Simulation summary

| Crystal | Symmetry | Theory | ΔE_f [eV/atom] |
|---|---|---|---|
| ZnInAlO4 | Imma | MACE-MPA-0 (machine-learned potential) | -2.15 |